Pd2AuTe6 [P-31m, no. 162], (0001) plane strained biaxially by +1.2% by r2SCAN-L → DOS within ~0.2 eV of EF 0.540 states/eV per atom
CH3Cl [P21/c, no. 14], under 2 GPa pressure by rVV10 → longest Cl bond length in the first coordination shell 1.806 Å, volumetric strain -15.16 %